{"formula": "RbTbP₄O₁₂", "sg": "P2₁/c", "xc": "r2SCAN", "mean Bader charge (Rb) [e]": 0.91, "mean Bader charge (Tb) [e]": 2.38, "mean Bader charge (P) [e]": 3.87, "mean Bader charge (O) [e]": -1.57}
{"formula": "Mg₂Co₆C", "sg": "Fm3̄m", "xc": "r2SCAN", "mean Bader charge (Mg) [e]": 1.58, "mean Bader charge (Co) [e]": -0.32, "mean Bader charge (C) [e]": -1.25}
{"formula": "Ca₃Ni₆SiB₂", "sg": "R3̄m", "xc": "r2SCAN", "mean Bader charge (Ca) [e]": 1.29, "mean Bader charge (Ni) [e]": -0.41, "mean Bader charge (Si) [e]": -0.77, "mean Bader charge (B) [e]": -0.33}
{"formula": "La₂Sb", "sg": "I4/mmm", "xc": "r²SCAN+rVV10", "mean Bader charge (La) [e]": 0.92, "mean Bader charge (Sb) [e]": -1.84}
{"formula": "MgTa2Ru3", "sg": "P4/mmm", "xc": "r2SCAN", "mean Bader charge (Mg) [e]": 1.58, "mean Bader charge (Ta) [e]": 1.33, "mean Bader charge (Ru) [e]": -1.41}
{"formula": "Ba₈AgBi₅", "sg": "I4̄", "xc": "r²SCAN+rVV10", "mean Bader charge (Ba) [e]": 1.23, "mean Bader charge (Ag) [e]": -0.89, "mean Bader charge (Bi) [e]": -1.79}
{"formula": "Lu2Mn12P7", "sg": "P-6", "xc": "r2SCAN", "mean Bader charge (Lu) [e]": 1.66, "mean Bader charge (Mn) [e]": 0.57, "mean Bader charge (P) [e]": -1.45}
{"formula": "SrNi2GeP", "sg": "I4mm", "xc": "r2SCAN", "mean Bader charge (Sr) [e]": 1.39, "mean Bader charge (Ni) [e]": -0.11, "mean Bader charge (Ge) [e]": -0.35, "mean Bader charge (P) [e]": -0.81}
{"formula": "BaPdGa", "sg": "C2/m", "xc": "r2SCAN", "mean Bader charge (Ba) [e]": 1.23, "mean Bader charge (Pd) [e]": -0.93, "mean Bader charge (Ga) [e]": -0.30}
{"formula": "SrPu2H8", "sg": "C2/m", "xc": "r2SCAN", "mean Bader charge (Sr) [e]": 1.48, "mean Bader charge (Pu) [e]": 1.72, "mean Bader charge (H) [e]": -0.61}
{"formula": "Pd₈Sb₂Te", "sg": "C2/m", "xc": "r2SCAN", "mean Bader charge (Pd) [e]": -0.19, "mean Bader charge (Sb) [e]": 0.62, "mean Bader charge (Te) [e]": 0.28}
{"formula": "Zr₃Rh₂IrGa₃", "sg": "P6̄2m", "xc": "r2SCAN", "mean Bader charge (Zr) [e]": 1.65, "mean Bader charge (Rh) [e]": -1.66, "mean Bader charge (Ir) [e]": -1.60, "mean Bader charge (Ga) [e]": -0.01}